gas-phase dissociation SiMe2Br2 → SiMeBr2 + CH3 by B2GP-PLYP-D3(BJ)//ωB97X-D3(BJ) (remark: not checked against measurements) → bond dissociation energy D_0 3.81 eV
a free-standing (110) film of 4 cation layers cut from tetragonal (P42/nmc) Hf0.5Zr0.5O2, indexed on a 3.6 × 3.6 × 5.2 Å cell, Hf and Zr in alternate planes, with 2 H2O taken up on each face per 26 Å² cell by one-shot HSE06 on r²SCAN+rVV10 orbitals and geometries (remark: not checked against measurements) → relative energy (references: bulk monoclinic P21/c and free H$_{2}$O, 0 K) 75.7 meV per cation, parent-crystal ΔE vs. bulk monoclinic (P21/c) 125.9 meV per cation
4H-SiC(0001), with one OH on each top Si atom, reaction O-H* + SiMe3(NMe2) → O-SiMe3* + HNMe2 (first ligand exchange), 0.98 nm² surface cell by HSE06-D3(BJ)//r²SCAN+rVV10 (remark: r2SCAN+rVV10 missed its lab check on barriers; on the hexagonally stacked one of this polytype's two terraces) → E$_{a}$ from the adsorbed state 1.73 eV, transition-state energy relative to the separated reactants 1.12 eV, reverse barrier from the adsorbed products 2.21 eV, energetic span δE, max(E$_{j}$ − E$_{i}$) with state j after state i, desorption included 1.73 eV
gas-phase reaction Ga(iPr)3 → GaH(iPr)2 + propene by CCSD(T)//PBE0-D3(BJ) (remark: the same calculation in ωB97M-V missed its lab check) → one-step enthalpy of the transition state relative to the reactants at 298 K 134.4 kJ/mol